First-principles data

ordered Cd$_{0.5}$Mg$_{0.5}$S$_{0.75}$Se$_{0.25}$ [Amm2] by PBEsol => electron band mass 0.18 m_e